DFT results

With HSE, we obtain for hexagonal CaCuBi (10-10) (space group P6₃mc) (11.9 Å film) (remark: doubtful: it includes the strain energy of another functional's geometry) a surface formation energy of 0.86 J/m2.
With HSE, we obtain for trigonal Hg₂Zn₂S₃Te (11-20) (space group P3m1) (8.1 Å film) (remark: doubtful: it includes the strain energy of another functional's geometry) a surface formation energy of 0.06 J/m2.